At the r²SCAN + spin-orbit coupling level, TaMnRh2 [I4/mmm] shows a magnetocrystalline anisotropy coefficient of -0.075 MJ/m³ and an anisotropy energy E_ani of -0.028 meV per magnetic atom. At the r²SCAN + spin-orbit coupling level, FeCo2Pt6 [C2/m] shows a magnetocrystalline anisotropy coefficient of 4.08 MJ/m³, an anisotropy energy E_ani of 1.1 meV per magnetic atom, a μ₀H_a of 12 T, a dimensionless magnetic hardness (κ) of 2.63 and a theoretical (BH)_max of 148 kJ/m³. According to r²SCAN + spin-orbit coupling, ScNb2Mn3 [P4/mmm] has a magnetocrystalline anisotropy coefficient of 0.49 MJ/m³, an anisotropy energy E_ani of 0.11 meV per magnetic atom, a μ₀H_a of 1.7 T, a dimensionless magnetic hardness (κ) of 1.09 and a theoretical (BH)_max of 104 kJ/m³. According to r²SCAN + spin-orbit coupling, MnIr7 [Fm-3m] has a magnetocrystalline anisotropy coefficient of -0.74 MJ/m³ and an anisotropy energy E_ani of -0.52 meV per magnetic atom.